Mg2ZnIn in Fm-3m; PBEsol, harmonic; lowest non-acoustic phonon frequency at Γ using the PBEsol functional (negative values denote imaginary modes) 83 cm-1; highest Γ-point phonon frequency without LO-TO splitting (PBEsol) 194 cm-1; lowest phonon frequency at cell-doubling q-points (PBEsol, negative if imaginary) -40 cm-1; largest imaginary phonon frequency (PBEsol, given as negative, 0 if none) -40 cm-1; upper edge of the PBEsol phonon spectrum 230 cm-1
Pb$_2$ZnTeO$_6$ in R3, element: Te; PBEsol, harmonic; lowest non-acoustic phonon frequency at Γ using the PBEsol functional (negative values denote imaginary modes) 56 cm-1; highest Γ-point phonon frequency without LO-TO splitting (PBEsol) 678 cm-1; lowest phonon frequency at cell-doubling q-points (PBEsol, negative if imaginary) 41 cm-1; GGA-PBEsol frequency of the leading phonon instability (negative, 0 if absent) 0 cm-1; upper edge of the PBEsol phonon spectrum 684 cm-1; average phonon wavenumber in GGA-PBEsol 271 cm-1
CaMgZr$_2$N$_4$ in R$\bar{3}$m; PBEsol, harmonic; lowest non-acoustic phonon frequency at Γ using the PBEsol functional (negative values denote imaginary modes) 87 cm-1; highest Γ-point phonon frequency without LO-TO splitting (PBEsol) 631 cm-1; lowest phonon frequency at cell-doubling q-points (PBEsol, negative if imaginary) 58 cm-1; GGA-PBEsol frequency of the leading phonon instability (negative, 0 if absent) 0 cm-1; upper edge of the PBEsol phonon spectrum 631 cm-1; average phonon wavenumber in GGA-PBEsol 348 cm-1
Li$_2$CuCoO$_4$ in R$\bar{3}$m; PBEsol, harmonic; lowest non-acoustic phonon frequency at Γ using the PBEsol functional (negative values denote imaginary modes) 73 cm-1; highest Γ-point phonon frequency without LO-TO splitting (PBEsol) 576 cm-1; lowest phonon frequency at cell-doubling q-points (PBEsol, negative if imaginary) 49 cm-1; GGA-PBEsol frequency of the leading phonon instability (negative, 0 if absent) 0 cm-1; upper edge of the PBEsol phonon spectrum 577 cm-1; average phonon wavenumber in GGA-PBEsol 368 cm-1
BaBC7 in P-6m2; PBEsol, harmonic; lowest non-acoustic phonon frequency at Γ using the PBEsol functional (negative values denote imaginary modes) 85 cm-1; highest Γ-point phonon frequency without LO-TO splitting (PBEsol) 1441 cm-1; lowest phonon frequency at cell-doubling q-points (PBEsol, negative if imaginary) -29 cm-1; GGA-PBEsol frequency of the leading phonon instability (negative, 0 if absent) -29 cm-1; upper edge of the PBEsol phonon spectrum 1475 cm-1
Sr3CaPt2 in P-4m2; PBEsol, harmonic; lowest non-acoustic phonon frequency at Γ using the PBEsol functional (negative values denote imaginary modes) 49 cm-1; highest Γ-point phonon frequency without LO-TO splitting (PBEsol) 185 cm-1; lowest phonon frequency at cell-doubling q-points (PBEsol, negative if imaginary) 25 cm-1; GGA-PBEsol frequency of the leading phonon instability (negative, 0 if absent) 0 cm-1; upper edge of the PBEsol phonon spectrum 185 cm-1; average phonon wavenumber in GGA-PBEsol 100 cm-1
Sm2CuCoO6 in R-3; PBEsol, harmonic; lowest non-acoustic phonon frequency at Γ using the PBEsol functional (negative values denote imaginary modes) 81 cm-1; highest Γ-point phonon frequency without LO-TO splitting (PBEsol) 621 cm-1; lowest phonon frequency at cell-doubling q-points (PBEsol, negative if imaginary) 63 cm-1; GGA-PBEsol frequency of the leading phonon instability (negative, 0 if absent) 0 cm-1; upper edge of the PBEsol phonon spectrum 628 cm-1; average phonon wavenumber in GGA-PBEsol 309 cm-1
Hf$_6$ZnSb$_2$ in P$\bar{6}$2m, element: Sb; PBEsol, harmonic; lowest non-acoustic phonon frequency at Γ using the PBEsol functional (negative values denote imaginary modes) 86 cm-1; highest Γ-point phonon frequency without LO-TO splitting (PBEsol) 257 cm-1; lowest phonon frequency at cell-doubling q-points (PBEsol, negative if imaginary) 55 cm-1; GGA-PBEsol frequency of the leading phonon instability (negative, 0 if absent) 0 cm-1; upper edge of the PBEsol phonon spectrum 273 cm-1; average phonon wavenumber in GGA-PBEsol 133 cm-1
Li7Si2 in P-6m2; PBEsol, harmonic; lowest non-acoustic phonon frequency at Γ using the PBEsol functional (negative values denote imaginary modes) -102 cm-1; highest Γ-point phonon frequency without LO-TO splitting (PBEsol) 436 cm-1; lowest phonon frequency at cell-doubling q-points (PBEsol, negative if imaginary) -58 cm-1; GGA-PBEsol frequency of the leading phonon instability (negative, 0 if absent) -102 cm-1; upper edge of the PBEsol phonon spectrum 480 cm-1
Hf2MoGe2 in P4/mbm, element: Ge; PBEsol, harmonic; lowest non-acoustic phonon frequency at Γ using the PBEsol functional (negative values denote imaginary modes) 56 cm-1; highest Γ-point phonon frequency without LO-TO splitting (PBEsol) 286 cm-1; lowest phonon frequency at cell-doubling q-points (PBEsol, negative if imaginary) 60 cm-1; GGA-PBEsol frequency of the leading phonon instability (negative, 0 if absent) 0 cm-1; upper edge of the PBEsol phonon spectrum 295 cm-1; average phonon wavenumber in GGA-PBEsol 173 cm-1
SrHg$_3$Bi in Cm; PBEsol, harmonic; lowest non-acoustic phonon frequency at Γ using the PBEsol functional (negative values denote imaginary modes) 23 cm-1; highest Γ-point phonon frequency without LO-TO splitting (PBEsol) 120 cm-1; lowest phonon frequency at cell-doubling q-points (PBEsol, negative if imaginary) -11 cm-1; GGA-PBEsol frequency of the leading phonon instability (negative, 0 if absent) -11 cm-1; upper edge of the PBEsol phonon spectrum 130 cm-1
CsKLiGaF$_6$ in F$\bar{4}$3m; PBEsol, harmonic; lowest non-acoustic phonon frequency at Γ using the PBEsol functional (negative values denote imaginary modes) 93 cm-1; highest Γ-point phonon frequency without LO-TO splitting (PBEsol) 481 cm-1; lowest phonon frequency at cell-doubling q-points (PBEsol, negative if imaginary) -35 cm-1; GGA-PBEsol frequency of the leading phonon instability (negative, 0 if absent) -41 cm-1; upper edge of the PBEsol phonon spectrum 482 cm-1
CaAl in Cmcm, element: Al; PBEsol, harmonic; lowest non-acoustic phonon frequency at Γ using the PBEsol functional (negative values denote imaginary modes) 143 cm-1; highest Γ-point phonon frequency without LO-TO splitting (PBEsol) 314 cm-1; lowest phonon frequency at cell-doubling q-points (PBEsol, negative if imaginary) -67 cm-1; GGA-PBEsol frequency of the leading phonon instability (negative, 0 if absent) -68 cm-1; upper edge of the PBEsol phonon spectrum 314 cm-1
CsRbSeO4 in P-3m1; PBEsol, harmonic; lowest non-acoustic phonon frequency at Γ using the PBEsol functional (negative values denote imaginary modes) -30 cm-1; highest Γ-point phonon frequency without LO-TO splitting (PBEsol) 881 cm-1; lowest phonon frequency at cell-doubling q-points (PBEsol, negative if imaginary) -32 cm-1; GGA-PBEsol frequency of the leading phonon instability (negative, 0 if absent) -32 cm-1; upper edge of the PBEsol phonon spectrum 913 cm-1
TiAs in Fm$\bar{3}$m; PBEsol, harmonic; lowest non-acoustic phonon frequency at Γ using the PBEsol functional (negative values denote imaginary modes) 279 cm-1; highest Γ-point phonon frequency without LO-TO splitting (PBEsol) 279 cm-1; lowest phonon frequency at cell-doubling q-points (PBEsol, negative if imaginary) 49 cm-1; GGA-PBEsol frequency of the leading phonon instability (negative, 0 if absent) 0 cm-1; upper edge of the PBEsol phonon spectrum 294 cm-1; average phonon wavenumber in GGA-PBEsol 184 cm-1
Li$_2$AgSb in F$\bar{4}$3m, element: Sb; PBEsol, harmonic; lowest non-acoustic phonon frequency at Γ using the PBEsol functional (negative values denote imaginary modes) 114 cm-1; highest Γ-point phonon frequency without LO-TO splitting (PBEsol) 312 cm-1; lowest phonon frequency at cell-doubling q-points (PBEsol, negative if imaginary) -15 cm-1; GGA-PBEsol frequency of the leading phonon instability (negative, 0 if absent) -15 cm-1; upper edge of the PBEsol phonon spectrum 364 cm-1
tetragonal YC$_2$ in I4/mmm; PBEsol, harmonic; lowest non-acoustic phonon frequency at Γ using the PBEsol functional (negative values denote imaginary modes) 340 cm-1; highest Γ-point phonon frequency without LO-TO splitting (PBEsol) 1645 cm-1; lowest phonon frequency at cell-doubling q-points (PBEsol, negative if imaginary) 81 cm-1; GGA-PBEsol frequency of the leading phonon instability (negative, 0 if absent) 0 cm-1; upper edge of the PBEsol phonon spectrum 1645 cm-1; average phonon wavenumber in GGA-PBEsol 434 cm-1
CuBO2 in R-3m, element: Cu; PBEsol, harmonic; lowest non-acoustic phonon frequency at Γ using the PBEsol functional (negative values denote imaginary modes) -212 cm-1; highest Γ-point phonon frequency without LO-TO splitting (PBEsol) 910 cm-1; lowest phonon frequency at cell-doubling q-points (PBEsol, negative if imaginary) -250 cm-1; GGA-PBEsol frequency of the leading phonon instability (negative, 0 if absent) -307 cm-1; upper edge of the PBEsol phonon spectrum 1064 cm-1
ThIrSi$_3$ in I4mm, element: Ir; PBEsol, harmonic; lowest non-acoustic phonon frequency at Γ using the PBEsol functional (negative values denote imaginary modes) 93 cm-1; highest Γ-point phonon frequency without LO-TO splitting (PBEsol) 402 cm-1; lowest phonon frequency at cell-doubling q-points (PBEsol, negative if imaginary) 69 cm-1; GGA-PBEsol frequency of the leading phonon instability (negative, 0 if absent) 0 cm-1; upper edge of the PBEsol phonon spectrum 445 cm-1; average phonon wavenumber in GGA-PBEsol 221 cm-1